First-principles data

β-silicon nitride, Hg-for-Si substitution (Hg_Si), charge +1, spin 3/2, about C1 symmetry, nucleus: Hg with 4 N at 2.04 to 2.15 Å, part of the defect, 2.13 Å from the atom with the most spin by HSE06 (remark: the ground state is unsure; the isotropic part lacks core polarization) -> ¹⁹⁹Hg isotropic hyperfine parameter a -480 MHz, anisotropic ¹⁹⁹Hg hyperfine constant b (A∥ = a + 2b) 18.4 MHz